First-principles data

When an isolated system of one neutral phosphorus atom and one neutral nickel atom (lowest electronic state found, head-on collision, vs. center-of-mass energy) is calculated with scalar-relativistic MP2 (remark: not checked against measurements; far from CCSD(T), as second order isn't enough), the classical turning point at 10 eV is 1.289 Å. We ran RPBE//rev-vdW-DF2 on CH2CHCHCH2 adsorbed on Ru(0001) (remark: the same calculation in rev-vdW-DF2 missed its lab check) and found that its adsorption energy, with more negative values meaning stronger binding is -1.01 eV and its formation energy with CH<sub>4</sub>(g) and H<sub>2</sub>(g) as reference states is 4.06 eV. We ran r2SCAN on the Al-terminated θ-CuAl2(110) / Si-terminated fluorite NiSi2(111) junction (stack order bottom → top, 4:7 coincidence-lattice match, strained by at most 2.5%, twist angle 9° between consecutive crystals' close-packed rows) (remark: an idealized interface; a lower structure may exist) and found that its interlayer spacing (between the lower CuAl2 and the upper NiSi2) is 1.67 Å, its smallest nearest-neighbour Al–Si separation between the lower CuAl<sub>2</sub> and upper NiSi<sub>2</sub> crystals is 2.52 Å, its smallest nearest-neighbour Al–Ni separation between the lower CuAl<sub>2</sub> and upper NiSi<sub>2</sub> crystals is 2.50 Å, its smallest nearest-neighbour Cu–Si separation between the lower CuAl<sub>2</sub> and upper NiSi<sub>2</sub> crystals is 2.36 Å and its smallest nearest-neighbour Cu–Ni separation between the lower CuAl<sub>2</sub> and upper NiSi<sub>2</sub> crystals is 3.05 Å. When a Zn atom (neighbours O at 1.92, 1.98 and 2.03 Å; H at 1.71 Å; nearest metal In at 2.88 Å; 1.71 Å from the defect) at an O vacancy holding one H (charge +1; as H on metal; the missing O was bonded to 2 In, 1 Ga and 1 Zn; nearest metals Zn at 2.0 Å, In at 2.1 Å, Ga at 2.3 Å, In at 2.5 Å and Zn at 3.2 Å) in amorphous In-Ga-Zn oxide (In:Ga:Zn = 3:1:2) is calculated with LAK on r2SCAN geometries (remark: such values missed their lab check; a learned potential made the glass), the QCC C_Q for Zn-67 is -18.5 MHz and the asymmetry parameter of the nuclear quadrupole interaction is 0.54.